Simulation summary

4H-carborundum [P6₃mc], Oᵢ-C_{Si} complex; HSE (remark: C_Si–O_i(+1) can rearrange into a lower defect; C_Si–O_i can rearrange into a lower defect); spin magnetic moment in the +1 charge state: 1 Bohr magnetons
orthorhombic Zn₂AlO₂N [Cmc2₁], Li_{Zn} center; r2SCAN with HSE06 band edges (remark: further charges may be stable); zero-phonon energy for electron capture at a centre of charge 0: 1.66 eV; E_rel (e⁻ capture at q = 0): 0.80 eV; ⟨ħω⟩ (e⁻ capture, initial q = 0): 67 meV; Huang–Rhys factor (lower bound) for electron capture in the 0 charge state: 11.9; classical barrier for electron capture by multiphonon emission at a center of charge 0: 0.23 eV; photoluminescence peak energy for radiative recombination of a conduction-band electron with the defect in charge state 0: 0.86 eV
ZrP2O7 [Pa-3]; r²SCAN; distance to the convex hull: 18 meV atom⁻¹; energy of cohesion: 6.08 eV per atom; ρ_calc: 2.90 g/cm3 [experiment: density 3.135 g/cm³ (cubic)]
orthorhombic lithium ozonide [Imm2], (110) face, O termination above LiO; r²SCAN; outward relaxation of surface O atoms relative to the slab center: -0.10 Å
tetragonal Mg₆CrVO₈ [P4/mmm]; r²SCAN; mean atomic volume: 9.6 Å³/atom
bulk 2H-tungsten disulphide, diffusion of interstitial iron, neutral, unpaired electrons: 2; RPA+ on r2SCAN's orbitals (remark: r2SCAN's gap at that k-point is only 0.49 eV in one structure, and the RPA is unsure at small gaps; this method missed its lab check); migration barrier in the (0 0 1) plane: 0.59 eV
Cu2MgGeTe4 [I-42m], Mg vacancy, in the growth that favours it most; r2SCAN+rVV10 with HSE06 band edges (remark: further charges may be stable); defect formation energy ΔHD,q (q = 0, EF = EV): 1.34 eV; defect formation energy ΔHD,q (q = -1, EF = EV): 1.38 eV; defect formation energy ΔHD,q (q = -2, EF = EV): 1.56 eV
tetragonal hafnium orthosilicate [I4₁/amd], Si_{Hf}-N_{O} complex; HSE; metastable (+2/+3) charge transition level above the VBM: 2.12 eV; metastable (+2/+3) charge transition level below the CBM: 5.12 eV; metastable (+1/+2) charge transition level above the VBM: 1.84 eV; metastable (+1/+2) charge transition level below the CBM: 5.40 eV
ZrFeSi [Pnma]; r²SCAN; net magnetization: 0.67 μ_B/atom
monoclinic NpGeI₆ [C2/m]; HSE; calculated band gap energy Eg of the free-standing monolayer: 1.57 eV
zinc(II) oxide, diffusion of interstitial magnesium, +2 charge state; RPA+ on HSE06's orbitals (remark: this method missed its lab check); migration barrier in the (0 0 1) plane: 1.01 eV
rhombohedral Ba₂AgAl [R3m]; r2SCAN+rVV10; monolayer thickness t (top to bottom atomic plane): 4.15 Å; single-layer strain on separation from the parent crystal: 0.6 %; repeat distance per layer in the bulk: 8.32 Å; distance of closest approach between atoms of different layers: 4.89 Å
monoclinic bismuth pyrotitanate [C2/m], vanadium atom occupying a titanium lattice site; HSE; (0/+1) charge transition level above the VBM: 2.29 eV; (0/+1) charge transition level below the CBM: 1.57 eV; (-1/0) charge transition level above the VBM: 2.58 eV; (-1/0) charge transition level below the CBM: 1.28 eV
elemental silicon, diffusion of interstitial arsenic, +1 charge state; HSE (remark: In r2SCAN a form with the displaced host atom further from the guest, or the host further rearranged, lies up to 0.1 eV below the lowest compact form; In this method r2SCAN's two structures are level within 0.03 eV, so they probably aren't its own minimum and saddle, and its own barrier may be higher); migration energy for three-dimensional diffusion: 0.03 eV
monoclinic ordered SiSe₀.₅S₁.₅ [Cm], (40-1) face, S termination above S and, on the other side, S termination above Se; r2SCAN+rVV10; average surface energy: 0.13 J/m^2; mean tensile surface stress averaged over in-plane directions: 0.0 N/m
delafossite AgAlO2 [R-3m], C on O's site; r2SCAN with HSE06 band edges; zero-phonon energy for electron capture at a centre of charge +1: 1.88 eV; E_rel (e⁻ capture at q = +1): 0.24 eV; ⟨ħω⟩ (e⁻ capture, initial q = +1): 70 meV; Huang–Rhys factor (lower bound) for electron capture in the +1 charge state: 3.4; classical barrier for electron capture by multiphonon emission at a center of charge +1: 2.82 eV; photoluminescence peak energy for radiative recombination of a conduction-band electron with the defect in charge state +1: 1.64 eV
monoclinic Cu₂CdGeTe₂S₂ [C2], Vac_{Cd} center, Δμ at the growth limit of lowest defect ΔHf; r2SCAN with HSE06 band edges; defect formation energy at mid-gap: 0.76 eV
CsCl-type ZrIr, (110) face, ZrIr termination above ZrIr; r²SCAN; outward relaxation of surface Zr atoms relative to the slab center: 0.05 Å; outward relaxation of surface Ir atoms relative to the slab center: -0.23 Å
orthorhombic AgNb₃O₈ [Ibam], Nb_{Ag} center; r2SCAN with HSE06 band edges (remark: further charges may be stable); no-phonon line energy for hole trapping by the defect in charge state +3: 2.36 eV; Franck-Condon shift dFC for capture of a hole by a center of charge +3: 0.81 eV; average phonon energy for hole capture in charge state +3: 67 meV; lower limit on the Huang–Rhys factor for hole capture by a center of charge +3: 12.0; classical barrier height Eb for nonradiative h⁺ capture at q = +3: 0.74 eV; emission peak energy for radiative hole capture in charge state +3: 1.55 eV
orthorhombic AuSnIrS₃ [Cmcm], (001) face, S termination above Ir and, on the other side, AuSnS termination above S; r²SCAN; average surface energy: 0.52 J/m^2; mean tensile surface stress averaged over in-plane directions: 0.1 N/m
bixbyite yttrium(III) oxide, K_{Y} center, at (0, 0, 0), Wyckoff 8a; r2SCAN with HSE06 band edges (remark: further charges may be stable); zero-phonon energy for electron capture at a centre of charge -1: 4.15 eV; E_rel (e⁻ capture at q = -1): 1.14 eV; ⟨ħω⟩ (e⁻ capture, initial q = -1): 50 meV; Huang–Rhys factor (lower bound) for electron capture in the -1 charge state: 22.9; classical barrier for electron capture by multiphonon emission at a center of charge -1: 1.98 eV; photoluminescence peak energy for radiative recombination of a conduction-band electron with the defect in charge state -1: 3.01 eV
rhombohedral Ca₃BiO₆ [R-3]; r²SCAN; density of states at the Fermi energy including spin-orbit interaction: 0.67 per eV per atom
orthorhombic dibarium silicate, (100) face, Ba termination above 3 O, Si and BaO, from the bulk band edges; r²SCAN; electron affinity: -0.09 eV
BaZr(BO3)2 [R-3], V on Zr's site; r2SCAN with HSE06 band edges; number of unpaired electrons per defect of charge +1: 0.00; number of unpaired electrons per defect of charge 0: 1; number of unpaired electrons per defect of charge -1: 2; number of unpaired electrons per defect of charge -2: 3